DFT results

Compound; System; Functional; Remark; Result
hydroxylated (111) surface of bixbyite Y2O3 with 3.1 bridging OH groups per nm², following adsorption of 1.0 HF per nm²; reaction HF(g) → HF(surface, split or whole), A = 1.94 nm² per surface cell; rev-vdW-DF2//r2SCAN+rVV10; not checked against measurements; "mean energy change of the reaction on going from zero to this coverage -2.15 eV; mean energy change of the reaction on going from 0.5 nm⁻² to this coverage -2.09 eV"
surface formed by adsorbing 6.2 HF per nm² on fluorinated rutile SnO2(110) with terminal and bridging F coverages of 4.7 and 4.7 nm⁻², respectively; reaction HF(g) → HF(surface, split or whole), A = 1.29 nm² per surface cell; RPBE//r2SCAN+rVV10; "not checked against measurements; a rebuilt layer, which a real surface needn't reach; sensitive to the slab's thickness"; "mean energy change of the reaction on going from zero to this coverage -0.27 eV; mean energy change of the reaction on going from 4.7 nm⁻² to this coverage -0.28 eV"
TiO2 (anatase) (101) surface, clean before treatment, with O loss of 1.7 atoms/nm² compensated by 2 F per lost O; reaction O(surface) + F2(g) → 2 F(surface) + 1/2 O2(g), A = 1.16 nm² per surface cell; RPBE//r2SCAN+rVV10; not checked against measurements; mean energy change of the reaction on going from zero to this coverage -4.10 eV
O-covered Al(111) at a coverage of 21.8 O atoms/nm², starting from the clean surface; reaction H2O(g) → O(surface) + H2(g), A = 0.83 nm² per surface cell; r2SCAN+rVV10; "this method missed its lab check; a rebuilt layer, which a real surface needn't reach"; mean energy change of the reaction on going from zero to this coverage -2.67 eV
F/InP(110) with 4.1 F atoms nm⁻² adsorbed on the originally clean surface; reaction 1/2 F2(g) → F(surface), A = 1.47 nm² per surface cell; RPBE//r2SCAN+rVV10; "r2SCAN+rVV10 missed its lab check on metals; a rebuilt layer, which a real surface needn't reach"; "mean energy change of the reaction on going from zero to this coverage -3.03 eV; mean energy change of the reaction on going from 2.7 nm⁻² to this coverage -2.83 eV"
initially bare diamond(100), with symmetric dimers (2×1), after adsorbing 23.7 H per nm²; reaction H(g) → H(surface), 1.01 nm² cell; HSE06//r2SCAN+rVV10; "r2SCAN+rVV10 missed its lab check on metals; a rebuilt layer, which a real surface needn't reach; r2SCAN+rVV10's magnetism here may be an artefact"; mean energy change of the reaction on going from zero to this coverage -3.63 eV
initially bare Si(100), with buckled dimers (p(2×2)), after adsorbing 5.1 Cl per nm²; reaction Cl(g) → Cl(surface), 1.18 nm² cell; r2SCAN+rVV10; this method missed its lab check on metals; mean energy change of the reaction on going from zero to this coverage -4.15 eV
β-Si3N4(10-10) (clean starting surface, Cl(ads) surface density 9.1 nm⁻²); reaction Cl(g) → Cl(surface), A = 1.32 nm² per surface cell; rev-vdW-DF2//r2SCAN+rVV10; "not checked against measurements; a rebuilt layer, which a real surface needn't reach"; mean energy change of the reaction on going from zero to this coverage -3.01 eV
S-covered Cu(111) at a coverage of 9.1 S atoms/nm², starting from the clean surface; reaction 1/2 S2(g) → S(surface), A = 0.66 nm² per surface cell; RPBE//r2SCAN+rVV10; "r2SCAN+rVV10 missed its lab check; a rebuilt layer, which a real surface needn't reach"; "mean energy change of the reaction on going from zero to this coverage -1.18 eV; mean energy change of the reaction on going from 6.1 nm⁻² to this coverage -0.79 eV"
initially bare Si0.5Ge0.5(100), with buckled dimers (p(2×2)), after adsorbing 3.3 HF per nm²; reaction HF(g) → HF(surface, split or whole), A = 1.23 nm² per surface cell; (RPA+rSE)@PBEsol//r2SCAN+rVV10; "r2SCAN+rVV10 missed its lab check on metals; one random arrangement of the alloy"; mean energy change of the reaction on going from zero to this coverage -2.78 eV
F-modified alpha-Al2O3(0001) carrying 15.3 bridging F per nm², after each of 0.7 O per nm² was replaced by 2 F; reaction O(surface) + 2 HF(g) → 2 F(surface) + H2O(g), A = 1.37 nm² per surface cell; HSE06//r2SCAN+rVV10; "not checked against measurements; a rebuilt layer, which a real surface needn't reach"; mean energy change of the reaction on going from zero to this coverage -0.03 eV
Br/TiN(100) with 2.8 Br atoms nm⁻² adsorbed on the originally clean surface; reaction Br(g) → Br(surface), A = 0.71 nm² per surface cell; rev-vdW-DF2//r2SCAN+rVV10; not checked against measurements; mean energy change of the reaction on going from zero to this coverage -3.32 eV
Ir(111), with a quarter layer of O in fcc hollows (2×2), after adsorbing 11.8 Cl per nm²; reaction Cl(g) → Cl(surface), A = 1.02 nm² per surface cell; RPBE//r2SCAN+rVV10; "r2SCAN+rVV10 missed its lab check; a rebuilt layer, which a real surface needn't reach; r2SCAN+rVV10's magnetism here may be an artefact"; mean energy change of the reaction on going from zero to this coverage -1.81 eV
originally bare MgO(100) in which 8.5 O per nm² were replaced by 2 F apiece; reaction O(surface) + F2(g) → 2 F(surface) + 1/2 O2(g), A = 1.41 nm² per surface cell; HSE06//r2SCAN+rVV10; "not checked against measurements; a rebuilt layer, which a real surface needn't reach"; mean energy change of the reaction on going from zero to this coverage -5.40 eV
rearranged F-containing amorphous SiO2 after replacement of 2.8 O/nm² with 2 F each; reaction O(surface) + F2(g) → 2 F(surface) + 1/2 O2(g), A = 1.45 nm² per surface cell; rev-vdW-DF2//r2SCAN+rVV10; "not checked against measurements; one patch of a glass that a learned potential made"; mean energy change of the reaction on going from zero to this coverage -3.97 eV
hydroxylated m-HfO2(-111) [2.3 terminal + 2.3 bridging OH nm⁻², 4.6 OH nm⁻² → Cl]; reaction OH(surface) + HCl(g) → Cl(surface) + H2O(g), A = 1.31 nm² per surface cell; r2SCAN+rVV10; not checked against measurements; "mean energy change of the reaction on going from zero to this coverage -0.29 eV; mean energy change of the reaction on going from 3.1 nm⁻² to this coverage -0.04 eV"
S/RuAl(110) with 8.0 S atoms nm⁻² adsorbed on the originally clean surface; reaction H2S(g) → S(surface) + H2(g), A = 1.00 nm² per surface cell; RPBE//r2SCAN+rVV10; "r2SCAN+rVV10 missed its lab check; r2SCAN+rVV10's magnetism here may be an artefact"; mean energy change of the reaction on going from zero to this coverage -1.41 eV
H-adsorbed a-InGaZnO4 (surface density 5.2 H nm⁻², no preadsorbed species); reaction H(g) → H(surface), A = 1.16 nm² per surface cell; HSE06//r2SCAN+rVV10; "not checked against measurements; a rebuilt layer, which a real surface needn't reach; one patch of a glass that a learned potential made"; mean energy change of the reaction on going from zero to this coverage -2.85 eV
hydroxylated β-Ga2O3(010), with 5.8 terminal OH and 5.8 bridging OH per nm², after replacing 8.7 OH per nm² by Br; reaction OH(surface) + HBr(g) → Br(surface) + H2O(g), 1.37 nm² cell; rev-vdW-DF2//r2SCAN+rVV10; "not checked against measurements; a rebuilt layer, which a real surface needn't reach"; "mean energy change of the reaction on going from zero to this coverage -0.24 eV; mean energy change of the reaction on going from 5.8 nm⁻² to this coverage 0.17 eV"
reconstructed fluorinated monoclinic ZrO2(-111) surface bearing F, after replacement of 0.8 O atoms per nm² with 2 F each; reaction O(surface) + 2 HF(g) → 2 F(surface) + H2O(g), A = 1.33 nm² per surface cell; r2SCAN+rVV10; "not checked against measurements; a rebuilt layer, which a real surface needn't reach"; mean energy change of the reaction on going from zero to this coverage -1.32 eV
Cl/NiAl(110) with 8.7 Cl atoms nm⁻² adsorbed on the originally clean surface; reaction HCl(g) → Cl(surface) + 1/2 H2(g), A = 0.92 nm² per surface cell; r2SCAN+rVV10; this method missed its lab check; mean energy change of the reaction on going from zero to this coverage -1.26 eV
S-covered Mo(100) at a coverage of 15.2 S atoms/nm², starting from the clean surface; reaction H2S(g) → S(surface) + H2(g), A = 0.79 nm² per surface cell; rev-vdW-DF2//r2SCAN+rVV10; "r2SCAN+rVV10 missed its lab check; a rebuilt layer, which a real surface needn't reach; r2SCAN+rVV10's magnetism here may be an artefact"; mean energy change of the reaction on going from zero to this coverage -2.13 eV
originally adsorbate-free NiSi(010) (space group setting Pnma, shortest cell edge b) after an uptake of 10.6 I atoms/nm²; reaction I(g) → I(surface), A = 1.13 nm² per surface cell; r2SCAN+rVV10; "not checked against measurements; a rebuilt layer, which a real surface needn't reach; the starting surface has a lower form"; mean energy change of the reaction on going from zero to this coverage -2.19 eV
AlN(10-10), with one NH2 on each top Al and one H on each top N, after replacing 4.3 NH2 per nm² by Cl; reaction NH2(surface) + HCl(g) → Cl(surface) + NH3(g), A = 0.93 nm² per surface cell; r2SCAN+rVV10; not checked against measurements; "mean energy change of the reaction on going from zero to this coverage -0.98 eV; mean energy change of the reaction on going from 2.2 nm⁻² to this coverage -0.93 eV"
Ge(100) slab with O surface coverage of 0.8 atoms per square nanometre, built from the bare p(2×2) surface with buckled dimers; reaction H2O(g) → O(surface) + H2(g), A = 1.28 nm² per surface cell; r2SCAN+rVV10; "this method missed its lab check on metals; a rebuilt layer, which a real surface needn't reach"; mean energy change of the reaction on going from zero to this coverage -0.01 eV
initially pristine wurtzite-phase ZnO (10-10) after 1 O → 2 F exchange at 1.5 O per nm²; reaction O(surface) + 2 HF(g) → 2 F(surface) + H2O(g), A = 1.34 nm² per surface cell; r2SCAN+rVV10; not checked against measurements; "mean energy change of the reaction on going from zero to this coverage -1.75 eV; mean energy change of the reaction on going from 0.7 nm⁻² to this coverage -1.80 eV"
Cl-covered Pd(110) at a coverage of 9.3 Cl atoms/nm², starting from the clean surface; reaction 1/2 Cl2(g) → Cl(surface), A = 0.86 nm² per surface cell; rev-vdW-DF2//r2SCAN+rVV10; "r2SCAN+rVV10 missed its lab check; a rebuilt layer, which a real surface needn't reach; its electronic state is in doubt; r2SCAN+rVV10's magnetism here may be an artefact"; "mean energy change of the reaction on going from zero to this coverage -1.53 eV; mean energy change of the reaction on going from 7.0 nm⁻² to this coverage -0.83 eV"
initially bare Ru(0001), after adsorbing 4.0 O per nm²; reaction H2O(g) → O(surface) + H2(g), 0.76 nm² cell; r2SCAN+rVV10; this method missed its lab check; mean energy change of the reaction on going from zero to this coverage -0.80 eV
HCl/GaN(10-10) (4.1 molecules nm⁻² adsorbed on the clean surface); reaction HCl(g) → HCl(surface, split or whole), A = 0.99 nm² per surface cell; (RPA+rSE)@PBEsol//r2SCAN+rVV10; not checked against measurements; mean energy change of the reaction on going from zero to this coverage -3.05 eV
HBr-treated bixbyite In2O3(111) (bare before treatment, 3.4 HBr/nm² adsorbed); reaction HBr(g) → HBr(surface, split or whole), A = 1.78 nm² per surface cell; r2SCAN+rVV10; not checked against measurements; "mean energy change of the reaction on going from zero to this coverage -2.30 eV; mean energy change of the reaction on going from 1.7 nm⁻² to this coverage -1.70 eV"